Calculated properties

cubic Mn8V3CrIr4 (Pm-3m)
functional: DFT (PBEsol)
remark: doubtful
magnetic moment per atom: 1.06 Bohr magnetons per atom